HfCl4 precursor or reactant on an unpassivated β-Si3N4(10-10) surface (coverage 0.76 per nm², reacted: split into HfCl2 (on N and Si) and 2 × Cl (on Si), 2 Hf-Cl bonds opened) was studied in r²SCAN+rVV10 (remark: not checked against measurements; other products may be lower), where its reactive adsorption energy relative to the gas-phase molecule (negative = exothermic) equals -6.36 eV.
An H atom (neighbours Zn at 1.79 Å (which has 4 O); nearest O at 2.00 and 2.31 Å) with the most spin in its sphere at interstitial H (charge 0; as H on metal; nearest metals Zn at 1.8 Å, Ga at 2.3 Å, Zn at 2.4 Å, Ga at 2.5 Å and Ga at 3.3 Å) in InGaZnO4 (amorphous, quench rate = 270 K/ps) was studied in r2SCAN (remark: a learned potential made the glass; the structure isn't a minimum in HSE06; this form is never the stable one in HSE06), where its A_iso(¹H) equals 1005 MHz, its smallest-magnitude principal value of the ¹H hyperfine tensor equals 1002 MHz, its ¹H A-tensor principal value (middle by absolute value) equals 1007 MHz and its principal hyperfine parameter A_ii of ¹H (largest in magnitude) equals 1008 MHz.
HNEtMe adsorbed on bare Mo(110) (0.89 intact molecules per nm²) was studied in r²SCAN+rVV10, where its surface preparation energy (distortion to the adsorption geometry) equals 0.10 eV, its deformation energy of the adsorbate equals 0.10 eV, its E_int between the deformed adsorbate and surface equals -1.66 eV and its adsorption energy contribution from nonlocal vdW correlation equals -0.43 eV.
An O atom (bonded to 2 Ga and 1 Zn; 3.13 Å from the defect) at an O vacancy holding one H (charge +1; as H on metal; the missing O was bonded to 2 Ga and 1 Zn; nearest metals Ga at 1.8 Å, Zn at 2.0 Å, Ga at 2.5 Å, Zn at 3.1 Å and Ga at 3.3 Å) in amorphous Ga-Zn oxide (Ga:Zn = 2:1) was studied in LAK on r²SCAN geometries (remark: such values missed their lab check; a learned potential made the glass), where its ¹⁷O quadrupolar coupling constant C_Q equals 5.00 MHz.
the gas-phase reaction GaMe3(thf) → GaMe3 + THF (thf: tetrahydrofuran) was studied in a collision-limit estimate on ωB97M(2)//PBE0-D3(BJ) (remark: not checked against measurements), where its log10 of an upper bound on the high-pressure rate constant in s⁻¹ at 200 °C equals 11.4 and its log10 of an upper bound on the high-pressure rate constant in s⁻¹ at 300 °C equals 12.6.
Within scalar-relativistic r²SCAN, a free pair of neutral cobalt and arsenic atoms (lowest-lying electronic state obtained) is found to have an E_HOMO at R = 2 Å of -5.07 eV.
Within r²SCAN+rVV10, a P atom (in a molecule with no bond to the surface; bonded to 3 O and C) of intact adsorbed BuPO3H2 on non-crystalline SiO2 carrying 4.1 OH per nm² of surface (adsorbate coverage of 0.69 per nm²) (remark: one small patch, and a learned potential made the glass; the surface is metastable, as it has a lower form) is found to have a minimum bond distance r_min(P–O) of 1.50 Å, a largest bond length d(P–O) of 1.59 Å, a d(P–C) of 1.78 Å and a height h above the top non-H atom of the adsorbate-free slab of 0.2 Å.
Within PBEsol, Zr4Al3 (P6/mmm) (remark: not checked against measurements) is found to have a λ of 0.350, an a-axis transport EPC constant of 0.341, a λ_tr along the c axis of 0.377 and an Allen-Dynes logarithmic average phonon frequency of 19.0 meV.
F2 adsorbed on bare RuAl(110) (coverage 1.00 per nm², reacted: split into 2 × F (on Al and Ru), 1 F-F bond opened) was studied in r²SCAN+rVV10, where its shortest F-Ru bond length between adsorbate and surface equals 2.31 Å and its shortest F-Al bond length between adsorbate and surface equals 1.76 Å.
CH3C(CH)(CH3)NH2 adsorbed on Co(0001) was studied in rev-vdW-DF2 (remark: this method missed its lab check), where its E_f [CH4(g)/NH3(g)/H2(g) reference] equals 2.39 eV.
thermally activated atomic layer deposition of CoSi on (100)-oriented, Co/Si-terminated CoSi via alternating pulses of Co(tmeda)Cl2 (first) and Si3H8 (second) (doses: 10 Pa for 2 s then 100 Pa for 10 s, with 5 s purges, tmeda: tetramethylethylenediamine) was studied in a mean-field microkinetic model on optB88-vdW//rev-vdW-DF2 (worse than guessing on published processes) (remark: this model missed its lab check; growth from the precursor alone may be false; the precursor already loosens a ligand as it lands; the model has no sink for the precursor's carbon, so any that stays limits growth; some by-products' volatility is assumed; no growth of CoSi; that may be false, as this functional puts deposition too far uphill), where its net growth per cycle (GPC) of Co at 100 °C equals 0.034 atoms/nm² and its net growth per cycle (GPC) of Si at 100 °C equals 0.068 atoms/nm².
Within r²SCAN with HSE06 band edges, a P_O center in rutile tin dioxide (P4_2/mnm) (remark: a charge may not be stable; an unsure finite-size correction; the host's gap may be too narrow; this method missed its lab check) is found to have a (+5/+3) thermodynamic transition level above the valence band edge of 2.04 eV, a (+5/+3) thermodynamic transition level below the conduction band edge of 0.81 eV, a (+3/+1) thermodynamic transition level above the valence band edge of 2.47 eV and a (+3/+1) thermodynamic transition level below the conduction band edge of 0.38 eV.
the gas-phase silylation Al(CH3CH(CH3)O)(CH3)2 + Si2H6 → Al(CH3CH(CH3)O)(SiH3)(CH3) + SiH3CH3 was studied in transition-state theory with Eckart tunneling on PBE0-D3(BJ)//ωB97X-D3(BJ) (remark: not checked against measurements), where its base-10 logarithm of the limiting high-pressure rate constant k_∞ in cm³ molecule⁻¹ s⁻¹ at 100 °C equals -34.2, its base-10 logarithm of the limiting high-pressure rate constant k_∞ in cm³ molecule⁻¹ s⁻¹ at 200 °C equals -30.4, its base-10 logarithm of the limiting high-pressure rate constant k_∞ in cm³ molecule⁻¹ s⁻¹ at 300 °C equals -27.9 and its base-10 logarithm of the limiting high-pressure rate constant k_∞ in cm³ molecule⁻¹ s⁻¹ at 400 °C equals -26.1.
gallium arsenide (F-43m) (compression ∥ [111], all other σ_ij = 0) was studied in r2SCAN (remark: past the first instability in r2SCAN), where its [1-10] lateral strain at a longitudinal compressive strain of 20% equals 6.0 %, its [1-10] lateral strain at a longitudinal compressive strain of 22% equals 7.0 % and its [1-10] lateral strain at a longitudinal compressive strain of 24% equals 8.3 %.
perovskite-type BaZrO3 (relaxed to zero stress, I4/mcm symmetry) was studied in r²SCAN+rVV10 (remark: not checked against measurements), where its shortest pseudocubic lattice constant equals 4.192 Å, its middle pseudocubic lattice constant equals 4.192 Å, its longest pseudocubic lattice constant equals 4.197 Å, its V per formula unit equals 73.77 Å³ and its greatest distance of any atom from its ideal site equals 0.10 Å.
C on O's site next to Zr on Hf's site in monoclinic HfO2 (P21/c) (charge -2, on the O site with 4 Hf at 2.14 to 2.25 Å, atom: C with 1 Zr at 2.10 Å, 3 Hf at 2.10 to 2.16 Å and 3 O at 2.64 to 2.73 Å, part of the defect) was studied in r2SCAN, where its net Bader charge on C in the ground state equals -1.82 e.
Within rev-vdW-DF2, Cu(iPr-amd) adsorbed on Cu(111) (iPr-amd: N,N'-diisopropylacetamidinate) is found to have a shortest bond from adsorbate Cu to surface Cu of 2.35 Å, a minimum adsorbate–surface N–Cu distance of 2.02 Å, a r_max(C–C), adsorbate-internal bonds of 1.53 Å, a longest C-N bond length in the adsorbate of 1.48 Å and a Cu–N bond distance in the adsorbate of 1.89 Å.
Within r²SCAN+rVV10, polar Pca21 ZrO2 containing 12.5 Y atoms per 100 cation sites and 3.12 compensating vacancies per 100 O sites (dopants successively filling adjacent cation sheets normal to [001]) (Zr28Y4O62 supercell, zero stress) (remark: the polar phase is strongly distorted) is found to have an effective coordination number of yttrium of 7.0, a mean interatomic distance from Y to its bonded neighbors of 2.301 Å, an effective coordination number of zirconium of 6.6, a mean interatomic distance from Zr to its bonded neighbors of 2.144 Å, an effective coordination number of oxygen of 3.4 and a mean interatomic distance from O to its bonded neighbors of 2.157 Å.
TaF5 bound to hydroxylated α-Al2O3(0001), areal density of bridging OH 15.3/nm² (0.73 intact molecules per nm²) was studied in rev-vdW-DF2//r²SCAN+rVV10 (remark: not checked against measurements; counts from the monomer, though the vapour can be largely dimers; a bond of the surface opens), where its binding energy to the surface (negative if bound) equals -1.73 eV.
a free-standing (111) film of 5 cation layers cut from polar orthorhombic (Pca21) ZrO2 (polar axis c, with 1 H2O taken up on each face per 46 Å² cell) was studied in r²SCAN+rVV10 (remark: not checked against measurements; includes the effect of the field from its faces' net charge; it may have no barrier to the lower form; only metastable), where its surface excess energy per unit area relative to the parent crystal and gaseous H2O at 0 K, averaged over both sides equals 1.004 J m⁻², its energy with respect to the bulk monoclinic (P21/c) phase and isolated H2O at 0 K equals 321.6 meV per cation and its ΔE above the lowest-energy configuration found for the same film equals 11 meV per cation.
N on O's site in amorphous In-Ga oxide (In:Ga = 3:1) (at an O site originally bonded to Ga at 1.91 Å, In at 2.20 Å, In at 2.21 Å, In at 2.33 Å) was studied in HSE06 (relaxed in HSE06) (remark: a learned potential made the glass; not checked against measurements, and a related check on crystals missed; one site in one model), where its (+1/0) thermodynamic transition level below the conduction band edge equals 0.06 eV, its (0/-1) thermodynamic transition level below the conduction band edge equals 1.32 eV, its (+1/-1) thermodynamic transition level above the valence band edge equals 1.70 eV, its (+1/0) thermodynamic transition level above the valence band edge equals 2.33 eV and its (0/-1) thermodynamic transition level above the valence band edge equals 1.07 eV.
Within r²SCAN+rVV10, H-terminated Si(110) (one H per top Si atom) with 1.6 HF per nm² adsorbed (1.25 nm^2 surface supercell) (remark: a rebuilt layer, which a real surface needn't reach; from a provisional projection) is found to have an average ICOHP of the intact Si–Si back bonds before surface modification, for a lifted surface Si that binds 2 added F of -5.58 eV and a mean ICOHP of the surviving back bonds to silicon after modification, for a lifted surface silicon atom bonded to 2 of the added fluorine atoms of -5.78 eV.
a cluster of 6 Co atoms on Ru(0001) precovered with 0.25 ML of O at hcp sites in a (2×2) pattern (most stable configuration found, no reaction with the surface) was studied in RPBE (remark: the same calculation in r2SCAN+rVV10 missed its lab check; a much lower form may have been missed; a larger cell may hold a lower, longer shape; rests on an intact structure that is metastable against reacting with the surface), where its island binding energy per atom with respect to well-separated adatoms (> 0 if bound) equals 0.64 eV, its single-atom removal energy, referenced to an isolated adatom on the surface equals 0.63 eV, its E/atom above the bulk metal equals 0.92 eV, its binding energy per atom relative to free atoms (positive = bound) equals 3.43 eV, its E_frag (4 + 2 atoms, fragments adsorbed) equals 0.85 eV and its E_frag (3 + 3 atoms, fragments adsorbed) equals 0.34 eV.
the gas-phase reaction Co(tmeda)Cl2 → Co(CH3N(CH2)CH2CH2N(CH3)CH3)Cl + HCl (tmeda: tetramethylethylenediamine) was studied in transition-state theory on ωB97M-V with Lindemann falloff (remark: this method missed its lab check on main-group rates; the saddle lies below the separated products; a ground state's spin is unsure; a bond opens before this saddle, over an unknown barrier), where its log10(k_max / s⁻¹) at 300 °C in 100 Pa N2, with k_max an upper bound on the rate constant equals -8.6.
the dissociation step I2* → 2I* on the Si-terminated t-WSi2(112) surface was studied in harmonic transition-state theory on RPBE//rev-vdW-DF2 (remark: the saddle is mainly another motion than the bond's breaking), where its log10 of the forward rate constant in s⁻¹ at 200 °C equals 11.4, its log10 of the forward rate constant in s⁻¹ at 300 °C equals 11.5, its log10 of the forward rate constant in s⁻¹ at 400 °C equals 11.6, its log10 k_b (s⁻¹ per site, unit coverages) at 300 °C equals -5.3 and its log10 of the fraction of gas-phase collisions with the surface that lead to reaction at 300 °C equals 0.0.
The reaction InCl3(CH3CN)* + CH3CN(g) → InCl3(CH3CN)2* at a top In atom (originally bonded to 5 O) on bare bixbyite In2O3(111) (1.78 nm² cell) was studied in RPBE//r²SCAN+rVV10 (remark: not checked against measurements; a state may be metastable), where its ligand uptake energy (negative = exothermic) equals -0.15 eV.
A Cr_Ga center in monoclinic gallium oxide (charge +2, spin 1/2, on the Ga site with 4 O at a mean 1.84 Å, about Cs symmetry, nucleus: Ga with 6 O at 1.91 to 2.14 Å, 3.4 Å from the atom with the most spin, mean of 2 alike) was studied in HSE06 (remark: the isotropic part lacks core polarization), where its A_iso(⁶⁹Ga) equals 8.89 MHz and its ⁶⁹Ga anisotropic hyperfine parameter b (A∥ = a + 2b) equals 0.45 MHz.
Within PBEsol, Ir_2 cluster on uncovered β-Mo2N(001) (most stable configuration found, no reaction with the surface) (remark: the same calculation in r2SCAN+rVV10 missed its lab check; rests on an intact structure that is metastable against reacting with the surface) is found to have an island binding energy per atom with respect to well-separated adatoms (> 0 if bound) of -0.33 eV, a single-atom removal energy, referenced to an isolated adatom on the surface of -0.66 eV, an E/atom above the bulk metal of 1.49 eV and a binding energy per atom relative to free atoms (positive = bound) of 6.88 eV.
N_O in amorphous In-Zn oxide (In:Zn = 1:2) (at the oxygen position bound to zinc at 1.92, 1.99 and 2.06 Å and to indium at 2.28 Å before defect formation) was studied in HSE06 (remark: a learned potential made the glass; not checked against measurements, and a related check on crystals missed; one site in one model), where its energy of the oxygen vacancy filling reaction with half a molecule of N2 (defect charge 0 unfilled and -1 filled, Fermi level at the conduction band minimum, negative if favoured) equals 0.76 eV and its energy of the oxygen vacancy filling reaction with half a molecule of N2 (defect charge +2 unfilled and -1 filled, Fermi level at the conduction band minimum, negative if favoured) equals 1.16 eV.
Within PBEsol, the jump of one matrix aluminum atom into an adjacent vacant aluminum site in scandium trialuminide (Pm-3m) (2.89 Å hop along (0.5, 0.5, 0) in fractional coordinates) (remark: not checked against measurements) is found to have a migration barrier of 0.98 eV.
Within r²SCAN-D4//ωB97X-D3(BJ), the gas-phase dissociative electron attachment e⁻ + RuH2(CO)2 → RuH(CO)2 + H⁻ (remark: not checked against measurements) is found to have a thermochemical threshold E_th(0 K) of 2.26 eV.
Within r²SCAN+rVV10, an uncharged 180° domain wall in an SnS-type monolayer of SnS (at +4% strain along the armchair axis with the other axis held, started on a row with an upper metal, two walls per 6 cells) (remark: not checked against measurements; the wall may be at a saddle, and functionals differ widely) is found to have a domain wall energy (negative if stripe domains are favored) of 83.87 meV/Å and a peak polar displacement between the walls normalised to that of the uniformly polarised layer of 1.02.